Formula; Symmetry; Functional; Refractive index in the long-wavelength limit; Optical permittivity ε_opt; n(589 nm); Birefringence in the long-wavelength limit; Δn at 589 nm; Abbe number
NaSr2ReO6; P21/c; r2SCAN shifted to the HSE06 gap; 2.11; 4.46; 2.21; 0.017; 0.021; 15